Simulation summary

r2SCAN+U run on Ca2MnVO7 (space group Cm, no. 8) finished: electrons per atom (filled shells, Mn 3d) = 4.8, band centre from the valence band top (filled shells, Mn 3d) = -4.30 eV, electrons per atom (filled shells, V 3d) = 2.9, band centre from the valence band top (filled shells, V 3d) = -3.58 eV, electrons per atom (filled shells, O 2p) = 4.9, band centre from the valence band top (filled shells, O 2p) = -2.61 eV
r2SCAN meta-GGA run on Y2AgAu (space group P4/mmm, no. 123) finished: electrons per atom (filled shells, Y 4d) = 2.1, band centre from the Fermi level (filled shells, Y 4d) = -2.25 eV, electrons per atom (filled shells, Ag 4d) = 9.7, band centre from the Fermi level (filled shells, Ag 4d) = -5.19 eV, electrons per atom (filled shells, Au 5d) = 9.6, band centre from the Fermi level (filled shells, Au 5d) = -5.07 eV
r2SCAN+rVV10 run on Ba2ZnAsP (space group Pmmn, no. 59) finished: electrons per atom (filled shells, As 4p) = 4.9, band centre from the valence band top (filled shells, As 4p) = -1.62 eV, electrons per atom (filled shells, P 3p) = 4.8, band centre from the valence band top (filled shells, P 3p) = -2.30 eV
r2SCAN+rVV10 run on La2Ru2I (space group P63/mmc, no. 194) finished: electrons per atom (filled shells, La 5d) = 2.0, band centre from the Fermi level (filled shells, La 5d) = -2.34 eV, electrons per atom (filled shells, La 4f) = 0.2, band centre from the Fermi level (filled shells, La 4f) = -1.91 eV, electrons per atom (filled shells, Ru 4d) = 7.2, band centre from the Fermi level (filled shells, Ru 4d) = -2.42 eV
r2SCAN meta-GGA run on IrPdGa2 (space group P4/mmm, no. 123) finished: electrons per atom (filled shells, Ir 5d) = 8.1, band centre from the Fermi level (filled shells, Ir 5d) = -3.38 eV, electrons per atom (filled shells, Pd 4d) = 9.3, band centre from the Fermi level (filled shells, Pd 4d) = -3.77 eV, electrons per atom (filled shells, Ga 4s) = 1.0, band centre from the Fermi level (filled shells, Ga 4s) = -8.05 eV
r2SCAN+U run on AcBiCr2O6 (space group R3, no. 146) finished: electrons per atom (filled shells, Ac 6d) = 1.1, band centre from the valence band top (filled shells, Ac 6d) = -3.70 eV, electrons per atom (filled shells, Ac 5f) = 0.4, band centre from the valence band top (filled shells, Ac 5f) = -3.39 eV, electrons per atom (filled shells, O 2p) = 4.9, band centre from the valence band top (filled shells, O 2p) = -3.17 eV
r2SCAN meta-GGA run on Eu4MgTi3O12 (space group P-1, no. 2) finished: electrons per atom (filled shells, Eu 5d) = 1.0, band centre from the Fermi level (filled shells, Eu 5d) = -4.69 eV, electrons per atom (filled shells, Eu 4f) = 6.5, band centre from the Fermi level (filled shells, Eu 4f) = -0.72 eV, electrons per atom (filled shells, Ti 3d) = 1.9, band centre from the Fermi level (filled shells, Ti 3d) = -5.30 eV
r2SCAN meta-GGA run on Ti5Sn4 (space group P63/mcm) finished: electrons per atom (filled shells, Ti 3d) = 3.0, band centre from the Fermi level (filled shells, Ti 3d) = -1.43 eV, electrons per atom (filled shells, Sn 5s) = 1.4, band centre from the Fermi level (filled shells, Sn 5s) = -7.89 eV, electrons per atom (filled shells, Sn 5p) = 3.0, band centre from the Fermi level (filled shells, Sn 5p) = -3.02 eV
r2SCAN meta-GGA run on ZrWRh6 (space group P4/mmm, no. 123) finished: electrons per atom (filled shells, Zr 4d) = 2.9, band centre from the Fermi level (filled shells, Zr 4d) = -3.09 eV, electrons per atom (filled shells, W 5d) = 4.7, band centre from the Fermi level (filled shells, W 5d) = -3.53 eV, electrons per atom (filled shells, Rh 4d) = 8.2, band centre from the Fermi level (filled shells, Rh 4d) = -3.02 eV
r2SCAN meta-GGA run on CuInBi (space group F-43m, no. 216) finished: electrons per atom (filled shells, Cu 3d) = 9.7, band centre from the Fermi level (filled shells, Cu 3d) = -3.38 eV, electrons per atom (filled shells, In 5s) = 1.4, band centre from the Fermi level (filled shells, In 5s) = -5.21 eV, electrons per atom (filled shells, In 5p) = 1.9, electrons per atom (filled shells, Bi 6s) = 1.8
r2SCAN meta-GGA run on LaScPd2Zn2 (space group P-3m1) finished: electrons per atom (filled shells, Pd 4d) = 9.4, band centre from the Fermi level (filled shells, Pd 4d) = -3.32 eV, electrons per atom (filled shells, Zn 3d) = 9.9, band centre from the Fermi level (filled shells, Zn 3d) = -7.35 eV
r2SCAN meta-GGA run on Au4GeBi (space group F-43m, no. 216) finished: electrons per atom (filled shells, Bi 6s) = 2.0, band centre from the Fermi level (filled shells, Bi 6s) = -10.80 eV, electrons per atom (filled shells, Bi 6p) = 3.1, band centre from the Fermi level (filled shells, Bi 6p) = -3.23 eV
r2SCAN meta-GGA run on VWPt2 (space group Cmmm, no. 65) finished: electrons per atom (filled shells, V 3d) = 3.9, band centre from the Fermi level (filled shells, V 3d) = -1.90 eV, electrons per atom (filled shells, W 5d) = 5.0, band centre from the Fermi level (filled shells, W 5d) = -3.16 eV, electrons per atom (filled shells, Pt 5d) = 8.8, band centre from the Fermi level (filled shells, Pt 5d) = -4.55 eV
r2SCAN+rVV10 run on K2ThCl8 (space group C2/m) finished: electrons per atom (filled shells, K 3p) = 6.0, band centre from the valence band top (filled shells, K 3p) = -11.40 eV, electrons per atom (filled shells, Th 6d) = 2.0, electrons per atom (filled shells, Th 5f) = 0.6, band centre from the valence band top (filled shells, Th 5f) = -1.00 eV, electrons per atom (filled shells, Cl 3p) = 5.4
r2SCAN meta-GGA run on Sc4Pd15In (space group P4/mmm, no. 123) finished: electrons per atom (filled shells, Sc 3d) = 1.7, band centre from the Fermi level (filled shells, Sc 3d) = -2.56 eV, electrons per atom (filled shells, Pd 4d) = 9.3, band centre from the Fermi level (filled shells, Pd 4d) = -2.67 eV, electrons per atom (filled shells, In 5s) = 1.2, band centre from the Fermi level (filled shells, In 5s) = -5.59 eV
r2SCAN meta-GGA run on USiSe (space group I4/mmm, no. 139) finished: electrons per atom (filled shells, U 6d) = 2.7, electrons per atom (filled shells, U 5f) = 2.9, band centre from the Fermi level (filled shells, U 5f) = -0.73 eV, electrons per atom (filled shells, Si 3p) = 2.5, band centre from the Fermi level (filled shells, Si 3p) = -2.44 eV, electrons per atom (filled shells, Se 4p) = 4.3